DFT results

Compound  Case  Functional  Remark  Shortest bond from adsorbate H to surface Pt [Å]
H* on Si-terminated PtSi(011) (b < a < c) pre-covered with 12.7 Pt nm⁻²  simulation cell of 1.58 nm² in the surface plane  rev-vdW-DF2  the surface itself rearranges; the layer rearranges into a lower form than its reference; the layer has a lower arrangement that the search missed; the layer is metastable  1.73